Simulation summary

bare Cu(110), reaction Hf(NMe2)4 → C8H23HfN4* + H* (by C-H scission; Hf(NMe2)4 = tetrakis(dimethylamido)hafnium) at a full inhibitor layer of aniline (bound by aniline → C6H6N* + ½ H2; 3.7 per nm²), 1.08 nm² cell by r2SCAN+rVV10 => transition-state Bader charge of the reacting C atom 0.57 e, transition-state Bader charge of the reacting H atom -0.27 e
clean (10-10) surface of ruthenium, reaction Hf(NMe2)4 → C8H23HfN4* + H* (by C-H scission; Hf(NMe2)4 = tetrakis(dimethylamido)hafnium) at a full inhibitor layer of aniline (bound by aniline → C6H6N* + ½ H2; 3.3 per nm²), 0.92 nm² supercell by r2SCAN+rVV10 (remark: an unconfirmed saddle; r2SCAN+rVV10's magnetism here may be an artefact; the inhibitors move aside, over an unknown barrier) => transition-state Bader charge of the reacting C atom 0.63 e, transition-state Bader charge of the reacting H atom -0.18 e